{"compound": "monoclinic Al7BN8", "space_group": "Cm, no. 8", "system": "point defect Ru_Al, chemically ordered alloy, 4b site, 4 N neighbors, mean bond length 1.90 Å", "method": "DD-RSH-CAM", "distance between Ru and its nearest neighbor N in the -3 charge state [Å]": 2.09, "displacement of Ru from the lattice site in charge state -3 [Å]": 0.51, "distance between Ru and its nearest neighbor N in the -4 charge state [Å]": 2.16, "displacement of Ru from the lattice site in charge state -4 [Å]": 0.58}